YRe$_{4}$Si$_{2}$ (P4$_{2}$/mnm, tetragonal), DFT-r2SCAN optimised crystal structure | GGA-PBEsol | mean Fermi velocity v$_{F}$ 4.33 ×10⁵ m/s
one added water molecule (whole or as two hydroxyls) in amorphous In-Ga oxide (In:Ga = 1:2), at a site beside a void where it rests at charge 0 as two hydroxyls, with O bonded to In at 2.20 Å, In at 2.42 Å, In at 2.51 Å, and O bonded to Ga at 1.94 Å, Ga at 2.00 Å, Fermi level at the conduction band minimum, against water vapour | HSE06 (relaxed in HSE06) (remark: a learned potential made the glass; not checked against measurements, and a related check on crystals missed; without dispersion; one site in one model) | E$_{form}$, charge state 0 -0.13 eV
two-atom system of uncharged Ne and La in free space, spin treatment: unrestricted, state: lowest found | scalar-relativistic r²SCAN | net unpaired electron count at an internuclear distance of 0.5 Å 3 | net unpaired electron count at an internuclear distance of 0.6 Å 3 | net unpaired electron count at an internuclear distance of 0.7 Å 1 | net unpaired electron count at an internuclear distance of 1.8 Å 1 | net unpaired electron count at an internuclear distance of 2.8 Å 3 | net unpaired electron count at an internuclear distance of 3 Å 3
interstitial H near the interface of SiO2 on Si(110), 5.2 Å into the amorphous SiO2 from interface 2, bonded to 1 O at charge +1, bonded to 1 Si at charge -1 | r²SCAN (remark: one site in one model; shallow levels aren't counted; its depth differs with its charge) | stable charge state throughout the Si band gap 1 e
(2×2)-O_hcp/Ru(0001) at θ_O = 0.25, O atom (bonded to C; one of 3 alike) of intact adsorbed W(CO)6, coverage 0.99 × 10¹⁴ cm⁻² | r²SCAN ΔSCF on r²SCAN+rVV10 geometries (remark: its lab check passed, but had no case like this; at best metastable, as a reacted form is lower) | O 1s binding energy (referenced to the Fermi level, calibrated to one measured line) 532.89 eV
AlMe2Cl adsorbed on zinc-blende ZnS(110), with one H2S for each top Zn, a third of them split into SH and H, coverage 0.82 per nm², intact | HSE06-D3//r²SCAN+rVV10 (remark: not checked against measurements; counts from the monomer, though the vapour can be largely dimers) | E$_{slab}$+ads − E$_{slab}$ − E$_{ads}$,free -1.44 eV
amorphous In-Ga-Zn oxide (In:Ga:Zn = 2:3:1), O atom (bonded to 1 In and 2 Ga; 2.75 Å from the defect) at an O vacancy holding two H (charge 0; as two H on metals; the missing O was bonded to 2 In, 1 Ga and 1 Zn; nearest metals In at 1.8 Å, Ga at 2.1 Å, Zn at 2.4 Å, In at 2.4 Å and In at 3.4 Å) | r²SCAN (remark: such values missed their lab check; a learned potential made the glass) | ¹⁷O C_Q 4.85 MHz | quadrupole asymmetry parameter η 0.42
wurtzite AlN with Lu on 33.3% of the cation sites, (0001) film at 0% biaxial strain, one quasi-random Al32Lu16N48 cell, single domain | GGA-PBEsol (remark: the same calculation in r2SCAN+rVV10 missed its lab check) | effective thin-film piezoelectric coefficient d$_{33}$,f (substrate-clamped, along the surface normal) 10.81 pm/V
gas-phase reaction Al(EtCp)(CH3)2 → Al(cyclo[C(CH2CH2)CHCHCHCH])(CH3) + CH4 | CCSD(T)//PBE0-D3(BJ) (remark: the same calculation in ωB97M-V missed its lab check on main-group barriers) | enthalpy of activation at 298 K for a single step 212.1 kJ/mol
α-cristobalite SiO2(101) with 4.9 single silanols per nm², surface O atom (bonded to H and Si, and to B of the adsorbate; donating an H bond to O; 0.1 Å below the adsorbate-free surface's top heavy atom) beside intact adsorbed BCl3, coverage 0.61 per nm² | PBEsol ΔSCF on r²SCAN+rVV10 geometries (remark: its lab check passed, but had no case like this) | O 1s binding energy (referenced to the vacuum level of the adsorbate-free surface, calibrated to one measured line) 540.06 eV | O 1s chemical shift referenced to the substrate's own O 1s line 2.12 eV
the gas-phase ion-pair formation e⁻ + ZrCpCl2 → ZrCpCl⁺ + Cl⁻ + e⁻ | CCSD(T)//ωB97X-D3(BJ) (remark: not checked against measurements) | thermochemical onset at 0 K 8.01 eV
gaseous Mn(CO)2⁻, triplet, anion of: dicarbonylmanganese | r²SCAN-D4//ωB97X-D3(BJ) (remark: the quintet is spin-contaminated, so the true gap may differ much; a ground state's spin is unsure) | quintet–triplet electronic energy gap (E$_{Q}$ − E$_{T}$) 0.07 eV
Au_6 on single-layer WSe$_{2}$, most stable horizontal arrangement | r²SCAN+rVV10 (remark: the flat form isn't level) | shortest Au-Au bond length in the cluster 2.63 angstrom | minimum distance to surface Se atoms 2.62 angstrom | net Bader charge of the cluster -0.20 e | Hirshfeld net spin population N↑ − N↓ of the cluster 0.0 μB | energy to detach the cluster from the support with its shape held frozen (positive if bound) 2.39 eV
Si (Fd$\bar{3}$m, cubic), interstitial Fe at the perfect 60° dislocation, Burgers vector 1/2⟨110⟩, line along ⟨110⟩, glide plane (111), core structure: glide set, with a 5/7 ring and its core atoms paired along the line, one defect per 15.4 Å of line | r²SCAN (remark: this method missed its lab check; an electronic state is unsure) | binding energy to the dislocation in charge state 0 (positive = attractive) 0.30 eV
pyridine adsorbed on amorphous Si3N4 with 4.3 NH2 and 4.3 NH per nm², molecularly adsorbed at 0.86 per nm² | r²SCAN+rVV10 (remark: one small patch, and a learned potential made the glass; the surface is metastable, as it has a lower form) | shortest bond length between an N atom of the adsorbate and an Si atom of the surface 2.17 angstrom
Si-Ge bond breaking by HF$_{2}$⁻(aq) in SiGe modeled as a SiH(GeH$_{3}$)F-GeH$_{3}$ cluster, 3 added explicit waters, c(etchant) = 1 mol/L, along the associative path | ωB97M-V/SMD//B3LYP-D4 (remark: this method missed its lab check) | ΔE$_{el}$(separated reactants → product complex) -153.4 kJ/mol